Calculated properties

HSE06 on r²SCAN geometries predicts that an O atom (bonded to 3 Ga; 2.96 Å from the defect) at an O vacancy (charge 0; the missing O was bonded to 3 Ga; nearest metals Ga at 1.5 Å, Ga at 1.7 Å, Ga at 2.0 Å, Ga at 2.8 Å and Ga at 3.1 Å) in a-Ga2O3 (remark: such values missed their lab check; a learned potential made the glass) has a nuclear quadrupole coupling constant C_Q of ¹⁷O of 5.33 MHz.
rev-vdW-DF2 predicts that an interstitial B atom beneath the Al(111) surface (2.0 B atoms/nm², most stable site 2.15 to 4.3 Å deep) has a largest host-lattice atomic displacement u_max of 0.16 Å and a host strain energy E_strain of 0.41 eV.
r2SCAN meta-GGA predicts that the silicon–vacancy complex (Si_{N}–Va_{N}) in beta-trisilicon tetranitride (charge -2, on the N site with 3 Si at 1.73 to 1.74 Å) has a Bader partial charge q on one silicon atom lying 0.7 Å from the defect center of 0.90 e, a Bader partial charge q on one silicon atom lying 1.5 Å from the defect center of 1.04 e, a Bader partial charge q on one silicon atom lying 2.2 Å from the defect center of 1.80 e, a Bader partial charge q on one silicon atom lying 2.3 Å from the defect center of 1.86 e, a Bader partial charge q on one silicon atom lying 2.7 Å from the defect center of 1.78 e and a Bader partial charge q on one nitrogen atom lying 2.7 Å from the defect center of -2.31 e.
B3LYP-D4/C-PCM predicts that the first intermediate in the aqueous cleavage of the Si-N bond of SiF-NH at a corner of the cage Si4(NH)6, whose other corners bear H (a cluster model of silicon nitride) by water (helped by H3PO4) (3 further explicit waters, etchant at 1 mol/L, associative path; at this point: adduct) has an interatomic distance r(Si-N) for the bond to the departing group of 1.736 Å, a new Si–O bond length of 1.728 Å and an angle between the newly formed bond and the leaving-group bond of 124 °.
r²SCAN-D4//ωB97X-D3(BJ) predicts that the gas-phase ion-pair formation e⁻ + Ga(NH2)2 → Ga(NH2)⁺ + NH2⁻ + e⁻ (remark: not checked against measurements) has a 0 K thermochemical threshold energy of 9.66 eV.
PBEsol on rescaled r²SCAN geometries gives an unsupported (111) film with a thickness of 0.69 nm, made of TiAl (titanium monoaluminide) [P4/mmm, no. 123] (indices of the four-atom cell, 3 atomic layers) (remark: functionals differ widely on its moments; another spin state competes) a density of states at the Fermi level of 1.20 states/(eV atom).
a collision-limit estimate on PBE0-D3(BJ) predicts that the gas-phase reaction InMe2(NH2) → InMe(NH2) + Me (remark: not checked against measurements) has a log10(k∞,max/s⁻¹) at 200 °C of -10.1, a log10(k∞,max/s⁻¹) at 300 °C of -5.1 and a log10(k∞,max/s⁻¹) at 400 °C of -1.5.
HSE06 ΔSCF on r²SCAN+rVV10 geometries gives a C atom (in C5H9O2; bonded to 2 O and C) of reacted tBuCOOH (split into C5H9O2 (on Si) and H (on O)) on dried a-SiO2 slab with a free OH coverage of 1.4 nm⁻² and strained Si exposed at the surface (coverage 0.69 per nm²) (remark: not checked against measurements; one small patch, and a learned potential made the glass; the surface is metastable, as it has a lower form; other products may be lower; less sure, as electrons probably drifted into a level that the hole pulls down) a core-level C 1s binding-energy shift (relative to C bonded to 2 O and C in gaseous tBuCOOH) of 0.20 eV.
optB88-vdW//rev-vdW-DF2 gives CH2CCCHCHCHCC* on Al/Ir-terminated IrAl(110) (remark: the same calculation in rev-vdW-DF2 missed its lab check) a ΔE_form (ref. CH4(g) and H2(g)) of 9.99 eV.
r²SCAN+rVV10 gives the reaction O-H* + SiH3(NiPr2) → O-SiH3* + HNiPr2 (first ligand exchange) on 2×1-reconstructed silicon (100) surface with each dimer capped by one OH and one H, every OH at the same end along the row (1.18 nm² cell) a ZPVE correction to ΔE‡ referenced to the adsorbed reactants of 0.04 eV, a ΔZPE‡ relative to the separated reactants of 0.07 eV, a ZPE correction to the pre-reaction adsorption energy of 0.02 eV and a reaction zero-point energy change ΔZPE (infinitely separated reactants to infinitely separated products) of 0.05 eV.
transition-state theory with Eckart tunneling on PW6B95-D3(BJ)//ωB97X-D3(BJ) gives the gas-phase abstraction Mo(N(CH3)2)4 + H → Mo(CH3NCH2)(N(CH3)2)3 + H2 (remark: not checked against measurements; in ωB97M-V at 300 °C it's limited by collisions, so only an upper bound; part of the path wasn't followed, so the barrier may be higher; overstated, as the saddle lies below the reactants) a log10(k∞/cm³ molecule⁻¹ s⁻¹) at 100 °C of -8.7, a log10(k∞/cm³ molecule⁻¹ s⁻¹) at 200 °C of -8.6, a log10(k∞/cm³ molecule⁻¹ s⁻¹) at 300 °C of -8.6 and a log10(k∞/cm³ molecule⁻¹ s⁻¹) at 400 °C of -8.5.
PBEsol on r²SCAN+rVV10 geometries gives a polar o-phase (Pca21) ZrO2 (001) film with 6 layers of metal ions and vacuum on both sides (polar axis c, 1×2 cell, with 2 × (OH⁻ added on the positive face and H⁺ added on the negative face), doped with 2 N for O and 1 O vacancy per 53 Å² cell, dopants in the outermost cation layer at the polarization's negative face) (remark: not checked against measurements; sensitive to the arrangement of H) a vacuum-level offset of the doped film minus that of the undoped film (positively polarized surface relative to negatively polarized surface) of -1.04 eV.
r²SCAN+rVV10 gives a free-standing HfO2 slab (parent phase: cubic Fm-3m, orientation: (111), cation layers: 3) (bare, held to its symmetry) (remark: this method missed its lab check; keeps its phase only while its symmetry is held) a cation interlayer relaxation Δd_1,2 vs. bulk (counted from the surface inward, top and bottom averaged) of -1.3 %.
r²SCAN-D4//ωB97X-D3(BJ) predicts that the dissociation of Si(O)H(OH) into SiO(OH) and H in the gas phase (remark: not checked against measurements) has a bond dissociation energy at 0 K of 3.55 eV.
GGA-PBEsol predicts that Ge-substituted anatase TiO2 (1 Ge on Ti sites per 16 formula units) (stress-free, space group P-4m2, the ideal anatase cell's axes a ≤ b) (remark: not checked against measurements) has a lattice constant a of 3.762 Å, a cell length b of 3.762 Å, a cell length c of 9.567 Å and a formula unit volume Vfu of 33.84 Å³.
r²SCAN+rVV10 gives the etch step CH3F(g) → CH3 (on 1 O) + F (on 1 Ti) (CH3F breaking its C-F bond) on bare (110) surface of rutile TiO2 (1.15 nm² cell) (remark: sensitive to the slab's thickness) a ZPE correction to Ea (from the adsorbed state) of -0.04 eV, a ZPE(TS) − ZPE(separated reactants) of 0.01 eV, a ZPE correction to the adsorption energy before reaction of 0.05 eV and a zero-point energy correction to the reaction energy, from separated reactants to product of 0.04 eV.
r²SCAN+rVV10//rev-vdW-DF2 predicts that adsorbed NH3 on the (111) surface of iridium (1.03 nm² cell) (remark: at best metastable in rev-vdW-DF2) has a mean energy of adsorption per adsorbed species at 6.8 nm⁻² (more negative = stronger binding, zero = unbound) of -0.82 eV.
r²SCAN on r²SCAN+rVV10 geometries gives intact adsorbed O2 on clean (100) facet of the cubic polymorph of TaN (distorted structure) (coverage 0.65 per nm²) (remark: the thin slab distorts; the surface is metastable, as it has a lower form; at best metastable, as a reacted form is lower) a work function (WF) of the surface with the adsorbed species of 3.75 eV.
harmonic transition-state theory on rev-vdW-DF2 predicts that SiH3F_ads → SiH3_ads + F_ads on silicon-terminated tetragonal WSi2(112) (remark: this method missed its lab check on barriers) has a log10 of the forward rate constant in s⁻¹ at 200 °C of 5.2, a log10 of the forward rate constant in s⁻¹ at 300 °C of 6.2, a log10 of the forward rate constant in s⁻¹ at 400 °C of 6.9, a log₁₀(k_−1/s⁻¹), reverse step, per site with θ = 1 for each reacting adsorbate, T = 300 °C of -4.0 and a log10 of the reactive sticking coefficient at 300 °C of -6.4.
r²SCAN + T-matrix and Boltzmann transport predicts that a calcium dopant on an aluminum site in α-aluminum(III) oxide [R-3c, no. 167] (charge -1, no free-carrier scattering, 1e20 defects/cm³, averaged over directions) (remark: this method missed its lab check on dopants that give free carriers; the defect's scattering is probably a little low) has a κ_lat at 300 K with boundary scattering (L = 20 nm) of 11.2 W/m-K, a κ_lat at 300 K with boundary scattering (L = 100 nm) of 17.8 W/m-K and a κ_lat at 300 K with boundary scattering (L = 1000 nm) of 26.2 W/m-K.
harmonic transition-state theory on RPBE//rev-vdW-DF2 predicts that the reaction SiBr3Cl* → SiBr2Cl* + Br* on Si-terminated ZrSi2(021) (axes c < a < b) (remark: the reactant is unbound in this method, so this means little) has a log10 of the forward rate constant in s⁻¹ at 200 °C of 9.2, a log10 of the forward rate constant in s⁻¹ at 300 °C of 9.9 and a log10 of the forward rate constant in s⁻¹ at 400 °C of 10.3.
GGA-PBEsol gives the Σ83 (119)[1-10] symmetric tilt grain boundary in rock-salt ZrN (remark: not checked against measurements; the cut leaves faces that lie above the crystal's plain ones) a work of separation per unit area of 1.63 J/m2.
LAK on r²SCAN geometries gives an O atom (bonded to 3 In; to 3 In and 1 Zn without the defect; 3.04 Å from the defect) at interstitial H (charge -1; as a hydroxyl; nearest metals In at 2.6 Å, In at 2.6 Å, In at 3.2 Å, Ga at 3.3 Å and Zn at 3.7 Å) in amorphous In-Ga-Zn oxide (In:Ga:Zn = 3:1:1) (remark: such values missed their lab check; a learned potential made the glass; metals trap two of the electrons, and in HSE06 such forms are almost never as stable as charge +1) a nuclear quadrupole coupling constant C_Q of ¹⁷O of 3.95 MHz.
ωB97M-V//ωB97X-D3(BJ) predicts that the gas-phase dissociation InMe(acac)⁻ → InMe + acac⁻ (acac: acetylacetonato) (remark: not checked against measurements) has a ΔE_diss(0 K) of 1.22 eV.
LC-ωPBE-D3(BJ)/SMD//B3LYP-D4 with no outer waters gives the solution-phase equilibrium SO4²⁻ + [Mn(H2O)6]²⁺ ⇌ [Mn(SO4)(H2O)5]⁰ + H2O (solvent: water) (ligand, in any protonation state: sulfate) (remark: the same calculation in ωB97M-V/SMD missed its lab check; the method's mean absolute error on like measurements is 8.8 log units) a log10 of the stability constant at 25 °C of 9.9.
r²SCAN + Landauer transport predicts that Mn substituting for Ni at the Σ3 (112)[1-10] symmetric tilt grain boundary in CsCl-type NiAl (4.98 solute atoms per nm²) (remark: this method missed its lab check on pure metals' clean boundaries; what a magnetic solute adds depends strongly on the functional; may not be converged) has a specific resistance for spin-up electrons of 0.570 fΩ m² and an AR_↓ of 2.52 fΩ m².
PBE0-D3(BJ) predicts that the gas-phase reaction SnH3(NHMe) → SnH2 + MeNH2 (remark: not checked against measurements) has a ΔH^‡(298 K), single step of 181.9 kJ mol⁻¹ and an entropy of activation at 298 K and 1 bar (one step) of -2 J/(mol K).
HSE06+rVV10 on r²SCAN+rVV10 geometries predicts that one Bi atom on free-standing monolayer h-BN with a single B vacancy whose 3 rim atoms are replaced by O (remark: the same calculation in r2SCAN+rVV10 missed its lab check) has a depth of the deepest binding site below the free-atom energy (positive if bound) of 0.20 eV, an energy at the penetration transition state, referenced to the free atom of 5.90 eV, an energy of the most strongly bound site measured from the adatom state on the pristine sheet of -0.02 eV and a relative energy of the pass-through transition state (zero: adatom on pristine sheet) of 6.09 eV.
LAK on r²SCAN geometries predicts that an O atom (bonded to 1 In and 2 Ga; 3.06 Å from the defect) at an O vacancy (charge 0; the missing O was bonded to 1 In and 2 Ga; nearest metals Ga at 1.5 Å, In at 1.9 Å, Ga at 2.7 Å, Zn at 3.2 Å and Zn at 3.3 Å) in InGaZnO4 in a low-density amorphous state at 4.75 g/cm³ (remark: such values missed their lab check; a learned potential made the glass) has a nuclear quadrupole coupling constant C_Q of ¹⁷O of 3.92 MHz.
B3LYP-D4/C-PCM with 12 explicit outer waters predicts that [Pd(OH)3(H2O)]⁻ dissolved in water (square planar, singlet) has an average Pd–OH bond length of 2.024 Å, an average Pd–O distance to the coordinated water molecules of 2.097 Å, a mean number of solute–H···OH₂ hydrogen bonds to the outer waters of 4.3 and a mean H-bond count with outer waters (solute as acceptor) of 6.3.
LDA on r²SCAN geometries predicts that glide on (10-10) with slip vector 1/3[-12-10] in BeO (beryllium monoxide) [P63mc, no. 186] (between atomic planes 1.55 Å apart, under 2% compressive biaxial strain in the plane) (remark: not checked against measurements) has an unstable SFE with both in-plane and out-of-plane relaxation of 2605 mJ/m².
ωB97M-V//ωB97X-D3(BJ) gives gaseous MoEtCl4 (name: tetrachloro(ethyl)molybdenum) a Mo 4d component of the MO emptied upon vertical ionization of 63 %, a Cl 3p component of the MO emptied upon vertical ionization of 34 % and a hole-orbital RMS radius (vertical ionisation) of 1.7 Å.